DFT results

PBE gives rhombohedral TaVCN in R3m, no. 160 (in the TaNbCN lattice) an electronic density of states near the Fermi level (within about 0.2 eV) of 0.522 states/eV per atom and a Fermi velocity averaged over the Fermi surface of 3.960 10⁵ m/s.